Calculated properties

Co4PtNi2 (11-20) surface in R3m, no. 160, 5.1 Å film by PBEsol (remark: doubtful: the cell isn't fully relaxed) => surface formation energy 2.49 J/m2
NbPo2H in R3m, no. 160, sheet, 3 layers by MS-B86bl => EA 3.46 eV
ZrCoSi (001) surface in Pnma, no. 62, 17.6 Å film by r2SCAN+SOC => workfunction 3.35 eV
LaMnAl3 in R-3m, no. 166, Mg_Mn, 1 in 7 by PBEsol+DMFT => largest screened d-shell local moment in the paramagnetic phase 0.196 μ_B, largest instantaneous d-shell moment m_inst 1.847 μ_B
Ca2ZrSnN4 in P2/m, neutral Ca interstitial, 32-atom cell by r2SCAN => calculated widest band gap in the vicinity of the Fermi level 1.558 eV, calculated ε(lowest unoccupied) − ε(highest occupied) 0.000 eV
L12 TiCo3 in Pm-3m, (311) surface, 5.3 Å film by r2SCAN (remark: doubtful) => DOS within ~0.2 eV of E_F 0.712 states/eV per atom, near-E_F spin polarization -44.76 %, highest spin magnetic moment among all atomic sites 1.878 μ_B
Y2H2ClI3 in P3m1, neutral I-on-Cl antisite, 32-atom cell, from the pure elements by PET-OMat-S+D3(BJ) (machine-learned potential) => formation energy E_f 1.10 eV
Ta6FeRu in C2/m, no. 12 by r2SCAN => mean nearest-neighbour (NN) distance of iron for a coordination number of 8 2.748 angstrom
Sc2PAs (11-20) surface in P6_3/mmc, no. 194, 7.5 Å film by PBEsol => surface formation energy 1.44 J/m2
Mg2Ni3B in R-3m, no. 166, Mg_Ni^{×}, 24-atom cell, from the pure elements by PBEsol => formation energy E_f 1.47 eV
ZrNbSn in I4/mmm, no. 139 by PBEsol => mean atomic volume 20.6 Å3/atom
Y2Ni3Cu (10-10) surface in P6_3/mmc, no. 194, 8.8 Å film by N12 => calculated band-gap energy 0.00 eV
K2SrSnCl6 in R3, no. 146, Li_i^{×}, 30-atom cell by LDA => calculated widest band gap in the vicinity of the Fermi level 2.058 eV, calculated ε(lowest unoccupied) − ε(highest occupied) 0.483 eV
Mn7InN2 in P4/mmm, no. 123, Va_Mn^{×} (site 3 of 4), 40-atom cell by PBEsol (remark: doubtful) => DOS within ~0.4 eV of E_F 0.929 states/eV per atom, near-E_F spin polarization -26.41 %, net spin magnetic moment per cell 21.34 μ_B, highest spin magnetic moment among all atomic sites 2.645 μ_B
TaV3Te8 in P-6m2, neutral V interstitial, 36-atom cell by rVV10 => DOS within ~0.4 eV of E_F 0.693 states/eV per atom, highest spin magnetic moment among all atomic sites 2.104 μ_B
aluminum diboride in P6/mmm, no. 191, O_B, 1 in 36 by r2SCAN (remark: doubtful) => energy of substitution -0.26 eV
Na3InCl6 in R-3, no. 148, Te_Cl, 1 in 18 by r2SCAN => calculated widest band gap in the vicinity of the Fermi level 2.107 eV, calculated ε(lowest unoccupied) − ε(highest occupied) 0.820 eV
NaLiZnSe2 (010) surface in C2/m, no. 12, 6.1 Å film by PBEsol => EA 3.36 eV
chalcopyrite zinc silicon nitride, Al_Zn, 1 in 8 by PBEsol => energy of substitution 0.15 eV
HfTaSe2Te2 in P-1, no. 2, Te_Se^{×} (next to 2 Hf and 1 Ta), 24-atom cell by r2SCAN+D3(BJ) => DOS within ~0.4 eV of E_F 0.442 states/eV per atom
HfTe in P-6m2 by HSE06 => mean atomic volume 23.2 Å3/atom
Pd5Sn in R32, no. 155 by r2SCAN => mean atomic volume 15.6 Å3/atom
Cs6AlSb3 in P2_1/m, no. 11 by BEEF-vdW => calculated band-gap energy 0.66 eV
Pt5Al (110) surface in P4/mmm, no. 123, 7.9 Å film by LDA => workfunction 5.64 eV
Zr5In in Cmmm, no. 65 by MACE-MPA-0 (machine-learned potential) => min. optical phonon freq. at Γ (imag. as negative) 75.07 cm^-1
Rh4CuZnGa2 in P4/mmm, no. 123, Pt_Cu, 1 in 4 by PBEsol => energy of substitution 0.57 eV
SrPd2Sb2, (100) film, about 14 Å thick, with Cu for the outermost Pd by HISS => calculated band-gap energy 0.00 eV
Y6RuGa2 in P31m, no. 157, Ru_Y^{×} (12-fold site), 27-atom cell, from the pure elements by PBEsol => formation energy E_f 0.75 eV
Zr2N2O in C2/m, no. 12, Va_Zr^{×} (5-fold site), 30-atom cell by r2SCAN => net spin magnetic moment per cell 2 μ_B, highest spin magnetic moment among all atomic sites 0.440 μ_B
Y4PdAg2Ga (10-10) surface in R-3m, no. 166, 4.3 Å film by HSE06 (remark: doubtful: it includes the strain energy of another functional's geometry) => surface formation energy 1.16 J/m2
RhPt5 (110) surface in P4/mmm, no. 123, 3.9 Å film by PBEsol => calculated band-gap energy 0.00 eV
LiFeAl2O6 in C2/m, no. 12 by PBEsol+U (remark: not the ground state) => highest spin magnetic moment among all atomic sites 2.877 μ_B